1. InGaZnO₄ (IGZO), recoil event initiated on the oxygen sublattice, layered, Ga/Zn-ordered structure, axes b < a < c, bonded to 2 Ga and 2 Zn, 182-atom cell at 0 K, kicked about 3° off the line of one of its bonds, towards that neighbour, 3° from pointing at a bonded neighbour, 82° from the c axis, on a line that passes 0.1 Å from the Ga atom 1.9 Å ahead: r2SCAN molecular dynamics farthest excursion of the struck atom (after a recoil of 11.9 eV) 1.91 Å, farthest excursion of the struck atom (after a recoil of 14.3 eV) 2.12 Å, farthest excursion of the struck atom (after a recoil of 17.2 eV) 2.33 Å, farthest excursion of the struck atom (after a recoil of 20.6 eV) 2.52 Å, farthest excursion of the struck atom (after a recoil of 24.8 eV) 2.73 Å, farthest excursion of the struck atom (after a recoil of 29.7 eV) 2.98 Å